Computed values

| Compound | Space group | Case | Functional | Remark | Result |
|---|---|---|---|---|---|
| pyrochlore Y2Ge2O7 | Fd-3m | N on O's site, site 48f at 0.42 0.12 0.12 | HSE06 | further charges may be stable | charge-state transition level (3+/0) referenced to the VBM 1.56 eV; charge-state transition level (3+/0) under the CBM 3.62 eV; charge-state transition level (0/1−) referenced to the VBM 2.30 eV; charge-state transition level (0/1−) under the CBM 2.89 eV |
| ordered zinc blende In0.5Ga0.5As | - | interstitial zirconium diffusion, +2 charge state | HSE06 | - | energy barrier for diffusion within the (0 0 1) plane 1.15 eV |
| La2Y3Ni2(001) slab | C2/m, No. 12 | Y termination above Ni | r2SCAN | - | change in distance of the outermost Y atoms from the slab midplane on relaxation -0.30 Å |
| HfSiO4 | I41/amd | Si on Hf's site next to Ti on Hf's site | HSE06 | - | binding energy of the complex (positive means attraction) for EF at midgap 0.29 eV; binding energy of the complex (positive means attraction) for neutral defects 0.29 eV |
| Ba6InN | C2/m, No. 12 | - | r²SCAN+rVV10 | - | ΔEf -0.4 eV/atom |
| TlSbP2S6 | P21, No. 4 | fluorine substitutional on sulfur (FS), 2a position (0.09, 0.7, 0.23), optimal growth conditions for forming this defect | r²SCAN+rVV10 with HSE06 band edges | - | formation energy (EF = Eg/2) 0.65 eV |
| D019 Mn3Sn | - | Cu in dilute solid solution | r2SCAN | it replaces Mn; with a chemical potential of 0.0 eV for the replaced atom | impurity solution energy relative to its pure element 0.12 eV |
| Ba2MgB6O12 | R-3, No. 148 | boron vacancy (VB) | r²SCAN with HSE06 band edges | - | charge-state transition level (1+/0) referenced to the VBM 2.33 eV; charge-state transition level (1+/0) under the CBM 4.86 eV; charge-state transition level (0/1−) referenced to the VBM 2.63 eV; charge-state transition level (0/1−) under the CBM 4.56 eV; charge-state transition level (1−/2−) referenced to the VBM 3.40 eV; charge-state transition level (1−/2−) under the CBM 3.79 eV |
| CsSmS2 | R-3m | (0001) surface, ending in half a plane of Cs over S | r²SCAN+rVV10 | - | half the trace of the surface stress tensor (tensile positive) 0.1 N/m |
| SrGe(PO4)2(001) slab | C2/m, No. 12 | a half layer of Sr termination above O, from the bulk band edges | r2SCAN | - | E_vac − E_VBM 4.5 eV |
| RuSbAs | Pmn21 | (011) surface, ending in Sb over Sb and Ru, from the bulk band edges | r2SCAN | - | electron affinity 4.4 eV |
| YbFe2Ge2(101) slab | I4/mmm, No. 139 | Yb termination above Fe and, on the other side, Fe termination above Ge | r2SCAN | - | average surface energy 1.47 J m⁻²; mean tensile surface stress τ (in-plane average) -0.1 N/m |
| YCuSe2 | C2/m, No. 12 | selenium self-interstitial (Se_i), at the chemical potential limit most favorable to the defect | r²SCAN with HSE06 band edges | further charges may be stable | formation energy at the VBM for charge state 0 2.35 eV; formation energy at the VBM for charge state -1 4.02 eV; formation energy at the VBM for charge state -2 5.88 eV |
| IrVO5 | C2/c | - | r2SCAN | - | net spin moment 0.0 μB per atom |
| LuCoC | P42/mmc | (001) surface, ending in half a plane of Lu over CoC | r2SCAN | - | half the trace of the surface stress tensor (tensile positive) 0.5 N/m |
| CuNbO3 | P21/c, No. 14 | nitrogen substitutional on oxygen (NO), reduced coordinates (0.05, 0.06, 0.81), position 4e | r²SCAN with HSE06 band edges | - | zero-phonon line for hole capture in charge state -1 1.12 eV; dFC (hole capture, initial charge state -1) 0.30 eV; mean energy of the phonons coupled to hole capture by a centre of charge -1 36 meV; classical hole capture barrier from the configuration coordinate diagram (initial charge -1) 0.55 eV; luminescence band maximum for radiative capture of a hole by the defect with charge -1 0.82 eV; 300 K emission peak width (FWHM) for capture of a VBM hole by the -1 charge state 0.32 eV |